With HSE06 hybrid DFT, we obtain for the point defect In(Si) (site 5 of 7) in 21R-SiC (x_In = 3.57%) a theoretical largest Eg near the Fermi energy of 2.023 eV and a theoretical E_LUMO − E_HOMO of 0.000 eV. Experimentally, undoped SiC (21R, R3m) has a band gap of 2.86 eV (4.2 K, indirect, exciton gap (exciton binding energy not added)).
With r2SCAN meta-GGA, we obtain for the tetragonal Mn2GaGe (110) surface (I4mm, no. 107) (5.7 Å thick layer) a work function φ of 4.2 eV.
With r2SCAN+SOC, we obtain for orthorhombic V3W2Mo3 (Immm, no. 71) (remark: doubtful: it includes the strain energy of another functional's geometry) a formation energy of -0.1 eV/atom.
Calculations on Li substituting for Si in ZrSiO4 (I41/amd) (1 in 6) with r2SCAN meta-GGA yield a substitution energy of 10.8 eV.
Calculations on the point defect Vac(Pt)^0 (next to 1 Ge, 4 Pt and 5 Si) in monoclinic Pt7PdGe3Si5 (Pm, no. 6) (32-atom supercell) with r2SCAN meta-GGA yield a DOS within ~0.4 eV of EF of 0.252 states/eV per atom.
With r2SCAN meta-GGA, we obtain for Sc2AsTe (C2/m) a theoretical bandgap energy of 0.0 eV.
Calculations on orthorhombic Sr2CdPAs (Cmc2_1, no. 36) with r2SCAN meta-GGA yield a mean atomic volume of 28 Å³ per atom.
Calculations on a sheet of AsP (R-3m) (1 layer) with vdW-DF3-opt2 (remark: doubtful) yield an electron affinity (EA) of 4.0 eV.
Calculations on monoclinic MnPdO4 (C2/m, no. 12) with HSE06 hybrid DFT (remark: not the ground state) yield a theoretical largest Eg near the Fermi energy of 2.671 eV, a theoretical E_LUMO − E_HOMO of 2.671 eV and a highest spin moment of any atom of 2.838 Bohr magnetons.
Calculations on the point defect Vac(Nb)^0 (7-fold site) in hexagonal Nb5Si4 (P6_3/mcm, no. 193) (36-atom supercell) with HISS yield a DOS within ~0.4 eV of EF of 0.363 states/eV per atom.
With r2SCAN meta-GGA, we obtain for tetragonal EuNiGe3 (I4mm, no. 107) a DOS within ~0.4 eV of EF of 0.929 states/eV per atom, a spin polarization near the Fermi level of 67.41 % and a highest spin moment of any atom of 6.797 Bohr magnetons.
Calculations on monoclinic Cu2ZrS3 (P2_1/m, no. 11) with r2SCAN+D3(BJ)-ATM+SOC yield a theoretical minimum direct band gap of 0.861 eV.
With r2SCAN meta-GGA, we obtain for the point defect Vac(As)^0 (site 4 of 4) in monoclinic InGa4NAs4 (Cm, no. 8) (30-atom cell, μi = μi(pure element)) a formation energy of 2.7 eV.
With DFT (PBEsol), we obtain for a neutral Co vacancy in FeCoSn4 (I422) (24-atom cell, from the pure elements) a formation energy of 0.5 eV.
Calculations on the point defect Vac(Hf)^0 in trigonal HfTiN (P3m1, no. 156) (27-atom cell, μi = μi(pure element)) with r2SCAN+SOC (remark: doubtful: it includes the strain energy of another functional's geometry) yield a formation energy of 3.7 eV.
Calculations on orthorhombic Ta2WMn (Pmma, no. 51) with r2SCAN meta-GGA yield a DOS within ~0.2 eV of EF of 0.531 states/eV per atom.
Calculations on the point defect Co(Ni) in L12 MnNi3 (site fraction 1/24) with r2SCAN meta-GGA yield a DOS within ~0.4 eV of EF of 0.693 states/eV per atom, a spin polarization near the Fermi level of -19.58 %, a net μ_spin per cell of 44.02 Bohr magnetons and a highest spin moment of any atom of 3.559 Bohr magnetons.
Calculations on N substituting for O in corundum-type V2O3 (R-3c) (1 in 24) with HISS yield a net μ_spin per cell of 31 Bohr magnetons and a highest spin moment of any atom of 1.672 Bohr magnetons.
Calculations on a 2D sheet of trigonal SnB2O3F2 (P31m, no. 157) (1-layer) with mBEEF (remark: doubtful) yield an electron affinity (EA) of 6.4 eV.
Calculations on the (10-10) surface of NiAs-type CoS (P63/mmc) (5.7 Å film) with DFT (PBEsol) yield a work function φ of 5.3 eV. In experiments on CoS (P63/mmc), the work function is 4.21 eV (powder, UPS).
With r2SCAN+D3(BJ), we obtain for the monoclinic RhNbO4 (010) surface (P2/c, no. 13) (11.4 Å thick layer) a surface formation energy of 1.8 J m-2.
Calculations on MnFe2PtNi4 (Amm2) with WC (remark: doubtful: it includes the strain energy of another functional's geometry) yield a formation energy of -0.1 eV/atom.
Calculations on a neutral V vacancy (site 1 of 2) in MgV2HfO6 (R3) (40-atom cell, from the pure elements) with optB88-vdW (remark: doubtful: it includes the strain energy of another functional's geometry) yield a formation energy of 2.2 eV.
Calculations on hexagonal Hf2Zr7 (P-62m, no. 189) with HSE06 hybrid DFT yield a DOS within ~0.2 eV of EF of 0.818 states/eV per atom.